## CaCuIn<sub>2</sub> (Cmcm, orthorhombic)
DFT (PBEsol) results
heat of formation: -0.4 eV per atom

## Fe3Ga2 (R-3m)
DFT (r2SCAN) results
volume: 14 Å^3/atom

## CuAu2SbO4 (P1)
DFT (r2SCAN) results
density: 8.79 g/cm^3
E<sub>compound</sub> − E<sub>competing</sub> phases: 399 meV atom⁻¹
cohesive energy: 3.53 eV per atom

## Cu<sub>2</sub>InAlS<sub>4</sub> (I-4, tetragonal)
r2SCAN+rVV10 results
bulk modulus: 84 GPa